DFT results

When Sc6Pd5Bi (Immm) is calculated with DFT (r2SCAN), the 3d-projected electron count per Sc site in the occupied bands is 1.8, the DOS-weighted average of E − E_F over occupied Sc 3d states is -2.33 eV, the 4d-projected electron count per Pd site in the occupied bands is 9.3, the DOS-weighted average of E − E_F over occupied Pd 4d states is -3.53 eV, the 6s-projected electron count per Bi site in the occupied bands is 1.7 and the DOS-weighted average of E − E_F over occupied Bi 6s states is -11.95 eV.
We ran DFT (r2SCAN) on Co2ZnGe2 (Pmma) and found that its 4p-projected electron count per Ge site in the occupied bands is 3.1 and its DOS-weighted average of E − E_F over occupied Ge 4p states is -4.34 eV.
When BaSrZnTe3 (Pnma) is calculated with r2SCAN+rVV10, the 5p-projected electron count per Ba site in the occupied bands is 6.0, the centre of gravity of the occupied Ba 5p states with respect to the top of the valence band is -12.87 eV, the 3d-projected electron count per Zn site in the occupied bands is 10, the centre of gravity of the occupied Zn 3d states with respect to the top of the valence band is -6.78 eV, the 5s-projected electron count per Te site in the occupied bands is 1.9 and the centre of gravity of the occupied Te 5s states with respect to the top of the valence band is -10.19 eV.
We ran DFT (r2SCAN) on LiLaSiO4 (P21/c) and found that its 5d-projected electron count per La site in the occupied bands is 1.1, its centre of gravity of the occupied La 5d states with respect to the top of the valence band is -2.44 eV, its 4f-projected electron count per La site in the occupied bands is 0.2, its centre of gravity of the occupied La 4f states with respect to the top of the valence band is -1.46 eV, its 3p-projected electron count per Si site in the occupied bands is 0.9 and its centre of gravity of the occupied Si 3p states with respect to the top of the valence band is -3.47 eV.
When Ba3InGaGe2 (Imm2) is calculated with DFT (r2SCAN), the 4p-projected electron count per Ge site in the occupied bands is 3.6 and the DOS-weighted average of E − E_F over occupied Ge 4p states is -1.72 eV.
When CaMg3Pd2 (P6/mmm) is calculated with DFT (r2SCAN), the 4d-projected electron count per Pd site in the occupied bands is 9.7 and the DOS-weighted average of E − E_F over occupied Pd 4d states is -3.10 eV.
When MgCoGaO4 (P4_122) is calculated with r2SCAN+U, the 3d-projected electron count per Co site in the occupied bands is 7.1, the centre of gravity of the occupied Co 3d states with respect to the top of the valence band is -1.96 eV, the 4s-projected electron count per Ga site in the occupied bands is 0.5, the centre of gravity of the occupied Ga 4s states with respect to the top of the valence band is -6.02 eV, the 4p-projected electron count per Ga site in the occupied bands is 0.7 and the centre of gravity of the occupied Ga 4p states with respect to the top of the valence band is -4.02 eV.
We ran DFT (r2SCAN) on KZnP3O9 (R3) and found that its 2p-projected electron count per O site in the occupied bands is 5.1 and its centre of gravity of the occupied O 2p states with respect to the top of the valence band is -2.83 eV.
When La5PdBi2 (Pnma) is calculated with r2SCAN+rVV10, the 5d-projected electron count per La site in the occupied bands is 2.1, the DOS-weighted average of E − E_F over occupied La 5d states is -1.73 eV, the 4f-projected electron count per La site in the occupied bands is 0.1, the DOS-weighted average of E − E_F over occupied La 4f states is -1.56 eV, the 4d-projected electron count per Pd site in the occupied bands is 9.1 and the DOS-weighted average of E − E_F over occupied Pd 4d states is -3.61 eV.
When Tl4Y3BiSe8 (R-3m) is calculated with r2SCAN+rVV10, the 6p-projected electron count per Bi site in the occupied bands is 2.2, the 4p-projected electron count per Se site in the occupied bands is 4.7 and the centre of gravity of the occupied Se 4p states with respect to the top of the valence band is -2.62 eV.
We ran r2SCAN+rVV10 on Pb3Ge5Br16 (Cm) and found that its 6s-projected electron count per Pb site in the occupied bands is 2.0, its centre of gravity of the occupied Pb 6s states with respect to the top of the valence band is -6.79 eV, its 6p-projected electron count per Pb site in the occupied bands is 1.4, its 4s-projected electron count per Ge site in the occupied bands is 1.9, its centre of gravity of the occupied Ge 4s states with respect to the top of the valence band is -6.04 eV and its 4p-projected electron count per Ge site in the occupied bands is 1.7.
When K3Sc2VSe6 (C2/m) is calculated with r2SCAN+rVV10, the 3p-projected electron count per K site in the occupied bands is 6.0, the centre of gravity of the occupied K 3p states with respect to the top of the valence band is -13.76 eV, the 3d-projected electron count per Sc site in the occupied bands is 1.6, the 3d-projected electron count per V site in the occupied bands is 3.5, the centre of gravity of the occupied V 3d states with respect to the top of the valence band is -1.37 eV and the 4p-projected electron count per Se site in the occupied bands is 4.9.
We ran DFT (r2SCAN) on Ca2Ir (I4/mcm) and found that its 5d-projected electron count per Ir site in the occupied bands is 8.8 and its DOS-weighted average of E − E_F over occupied Ir 5d states is -1.71 eV.
When Ag2HfBr6 (R-3) is calculated with r2SCAN+rVV10, the 4d-projected electron count per Ag site in the occupied bands is 9.9, the centre of gravity of the occupied Ag 4d states with respect to the top of the valence band is -1.98 eV, the 5d-projected electron count per Hf site in the occupied bands is 2.5, the 4p-projected electron count per Br site in the occupied bands is 5.4 and the centre of gravity of the occupied Br 4p states with respect to the top of the valence band is -2.25 eV.
We ran DFT (r2SCAN) on CeNi2Ge2 (I4/mmm) and found that its 5d-projected electron count per Ce site in the occupied bands is 2.4, its DOS-weighted average of E − E_F over occupied Ce 5d states is -2.70 eV, its 4f-projected electron count per Ce site in the occupied bands is 1.1, its DOS-weighted average of E − E_F over occupied Ce 4f states is -0.52 eV, its 3d-projected electron count per Ni site in the occupied bands is 8.9 and its DOS-weighted average of E − E_F over occupied Ni 3d states is -1.96 eV.
When CsMgAlH6 (Imma) is calculated with DFT (r2SCAN), the 5p-projected electron count per Cs site in the occupied bands is 6.0, the centre of gravity of the occupied Cs 5p states with respect to the top of the valence band is -7.92 eV, the 3p-projected electron count per Al site in the occupied bands is 1.9, the centre of gravity of the occupied Al 3p states with respect to the top of the valence band is -3.25 eV, the 1s-projected electron count per H site in the occupied bands is 1.4 and the centre of gravity of the occupied H 1s states with respect to the top of the valence band is -2.43 eV.
When Tl2Sn3Te4 (C2/m) is calculated with r2SCAN+rVV10, the 5s-projected electron count per Te site in the occupied bands is 1.8, the DOS-weighted average of E − E_F over occupied Te 5s states is -11.43 eV, the 5p-projected electron count per Te site in the occupied bands is 4.3 and the DOS-weighted average of E − E_F over occupied Te 5p states is -2.87 eV.
We ran r2SCAN+rVV10 on Rb3HoSc2S6 (C2/m) and found that its 4p-projected electron count per Rb site in the occupied bands is 6.0, its centre of gravity of the occupied Rb 4p states with respect to the top of the valence band is -10.48 eV, its 5d-projected electron count per Ho site in the occupied bands is 1.8, its 3d-projected electron count per Sc site in the occupied bands is 1.5, its 3p-projected electron count per S site in the occupied bands is 5.0 and its centre of gravity of the occupied S 3p states with respect to the top of the valence band is -1.69 eV.
We ran DFT (r2SCAN) on SrAu5In (I-4m2) and found that its 5d-projected electron count per Au site in the occupied bands is 9.8, its DOS-weighted average of E − E_F over occupied Au 5d states is -4.51 eV, its 5s-projected electron count per In site in the occupied bands is 1.4, its DOS-weighted average of E − E_F over occupied In 5s states is -6.20 eV, its 5p-projected electron count per In site in the occupied bands is 2.5 and its DOS-weighted average of E − E_F over occupied In 5p states is -3.88 eV.
When MnGe (C2/m) is calculated with DFT (r2SCAN), the 3d-projected electron count per Mn site in the occupied bands is 5.6, the DOS-weighted average of E − E_F over occupied Mn 3d states is -2.90 eV, the 4s-projected electron count per Ge site in the occupied bands is 1.5, the DOS-weighted average of E − E_F over occupied Ge 4s states is -8.82 eV, the 4p-projected electron count per Ge site in the occupied bands is 3.1 and the DOS-weighted average of E − E_F over occupied Ge 4p states is -3.22 eV.
We ran DFT (r2SCAN) on Nb12In3Sb (Pmmm) and found that its 5s-projected electron count per Sb site in the occupied bands is 1.3, its DOS-weighted average of E − E_F over occupied Sb 5s states is -10.64 eV, its 5p-projected electron count per Sb site in the occupied bands is 3.3 and its DOS-weighted average of E − E_F over occupied Sb 5p states is -4.20 eV.
When Mg2TiAl5 (I4/mmm) is calculated with DFT (r2SCAN), the 3d-projected electron count per Ti site in the occupied bands is 3.1, the DOS-weighted average of E − E_F over occupied Ti 3d states is -1.83 eV, the 3p-projected electron count per Al site in the occupied bands is 2.5 and the DOS-weighted average of E − E_F over occupied Al 3p states is -3.65 eV.
We ran DFT (r2SCAN) on MoAl3 (C2/m) and found that its 4d-projected electron count per Mo site in the occupied bands is 5.8, its DOS-weighted average of E − E_F over occupied Mo 4d states is -2.21 eV, its 3p-projected electron count per Al site in the occupied bands is 2.1 and its DOS-weighted average of E − E_F over occupied Al 3p states is -4.03 eV.
When Cs2TiI5Br (I4mm) is calculated with r2SCAN+rVV10, the 5p-projected electron count per Cs site in the occupied bands is 6.0, the centre of gravity of the occupied Cs 5p states with respect to the top of the valence band is -7.52 eV, the 3d-projected electron count per Ti site in the occupied bands is 2.6, the centre of gravity of the occupied Ti 3d states with respect to the top of the valence band is -2.51 eV, the 5p-projected electron count per I site in the occupied bands is 5.4 and the centre of gravity of the occupied I 5p states with respect to the top of the valence band is -1.60 eV.